{"compound": "reaction Mo(C6H6)2(g) + 3 (CH3)2NNH2(g) → Mo(s) + 3 CH3NCH2(g) + 9/2 C2H4(g) + 3 HCN(g)", "method": "ωB97M-V with measured sublimation enthalpies", "remark": "this method missed its lab check", "ΔH_rxn(298 K) [eV]": 3.13}
{"compound": "reaction Ru(EtCp)(dmpd)(g) + 4 CH3CH(CH3)OH(g) → Ru(s) + 4 CH3C(CH3)O(g) + 7 C2H4(g)", "system": "dmpd: 2,4-dimethylpentadienyl", "method": "ωB97M-V with measured sublimation enthalpies", "remark": "this method missed its lab check", "ΔH_rxn(298 K) [eV]": 4.52}